When C10H9IN2O (P-1) is calculated with rVV10, the bulk modulus B is 13 GPa.
When AgTeO$_{3}$ (#11) is calculated with DFT (PBEsol), the bulk modulus B is 79 GPa.